{"formula": "Ni2Al3", "sg": "P-3m1", "case": "randomly distributed O interstitials, 12.0 per 100 lattice sites, begun near sites of Ni, with those atoms pushed between the sites instead", "xc": "r²SCAN on PBEsol geometries", "remark": "not fully relaxed", "N(EF) [states/(eV atom)]": 0.30}
{"formula": "Ni48Al12C40 (amorphous)", "case": "formed by rapid cooling of the melt", "xc": "LDA on PBEsol geometries", "remark": "some light atoms bonded to each other; not fully relaxed; a learned potential made the glass", "electronic density of states at the Fermi energy [states/(eV atom)]": 0.41}
{"formula": "Ta", "sg": "Im-3m", "case": "randomly distributed In_Ta substitutional defects, N_defects/N_sites = 12.0/100", "xc": "PBEsol", "N(EF) [states/(eV atom)]": 0.97}
{"formula": "Rh", "sg": "Fm-3m", "case": "free-standing (110) slab, 1.21 nm thick,, slab of 9 atomic layers, ordered H adlayer (9.8 atoms/nm²) on the top surface", "xc": "r2SCAN", "remark": "magnetic here, unlike the bulk, perhaps spuriously; functionals differ widely on its moments", "DOS(EF) normalised by the number of atoms in the conductor [states/(eV atom)]": 1.29}
{"formula": "W", "sg": "Im-3m", "case": "randomly distributed Mg_W substitutional defects, N_defects/N_sites = 6.0/100", "xc": "PBEsol", "N(EF) [states/(eV atom)]": 0.45}
{"formula": "Al3Zr", "sg": "I4/mmm", "case": "free-standing 2 nm thick (101) film, D023 structure, 41 atomic layers, both faces Al-terminated and cut 0.49 Å above the next Al layer", "xc": "r2SCAN", "N(EF) [states/(eV atom)]": 0.424}
{"formula": "WSi2", "sg": "I4/mmm", "case": "free-standing (110) slab, 1.14 nm thick,, slab of 5 atomic layers, ordered F adlayer (5.6 atoms/nm²) on the top surface", "xc": "PBEsol on rescaled r²SCAN geometries", "remark": "functionals differ widely on its moments", "DOS(EF) normalised by the number of atoms in the conductor [states/(eV atom)]": 0.608}
{"formula": "PdSi", "sg": "Pnma", "case": "free-standing (100) slab, 1.12 nm thick,, 16 atomic layers thick, Si surface and Pd subsurface layers on each side, 0.97 Å apart before relaxation", "xc": "PBEsol on rescaled r²SCAN geometries", "N(EF) [states/(eV atom)]": 0.335}
{"formula": "NbAs", "sg": "I41md", "case": "free-standing (100) slab, 0.69 nm thick,, slab of 4 atomic layers, ordered F adlayer (2.4 atoms/nm²) on the top surface", "xc": "PBEsol on rescaled r²SCAN geometries", "remark": "a slightly lower magnetic state may exist", "DOS(EF) normalised by the number of atoms in the conductor [states/(eV atom)]": 0.737}
{"formula": "TaSi2", "sg": "P6222", "case": "free-standing 1.18 nm diameter [2-1-10] nanowire, 36 atoms per repeat, as Ta12Si24", "xc": "RPBE on rescaled r²SCAN geometries", "remark": "partly reconstructed from the ideal cut", "N(EF) [states/(eV atom)]": 0.499}
{"formula": "NiSi", "sg": "Pnma", "case": "randomly distributed Mg_Si substitutional defects, defect-to-lattice-site ratio 3.1:100, corresponding to 6% of the silicon positions", "xc": "r²SCAN on PBEsol geometries", "N(EF) [states/(eV atom)]": 0.23}
{"formula": "TiAl", "sg": "P4/mmm", "case": "isolated [100] wire in vacuum, 1.28 nm in diameter,, indices of the four-atom cell, 32 atoms per repeat, Al16Ti16", "xc": "r2SCAN", "remark": "magnetic here, unlike the bulk, perhaps spuriously", "N(EF) [states/(eV atom)]": 0.515}
{"formula": "Pt2Si", "sg": "I4/mmm", "case": "free-standing 2.96 nm thick (101) film, 27 atomic layers, both faces Pt-terminated and cut 0.82 Å above the next Si layer", "xc": "r2SCAN", "N(EF) [states/(eV atom)]": 0.253}
{"formula": "Ta2Si", "sg": "I4/mcm", "case": "isolated [001] wire in vacuum, 0.85 nm in diameter,, wire stoichiometry Ta12Si6, 18 atoms in the 1D unit cell", "xc": "r2SCAN", "remark": "magnetic here, unlike the bulk, perhaps spuriously; functionals differ widely on its moments", "N(EF) [states/(eV atom)]": 0.501}
{"formula": "TiSi2", "sg": "Fddd", "case": "randomly placed Ag atoms on Ti sites, 6.2 per 100 lattice sites, or 19% of the Ti sites", "xc": "LDA on PBEsol geometries", "N(EF) [states/(eV atom)]": 0.37}
{"formula": "Mo", "sg": "Im-3m", "case": "randomly placed S atoms on Mo sites, 3.0 per 100 lattice sites", "xc": "PBEsol", "N(EF) [states/(eV atom)]": 0.62}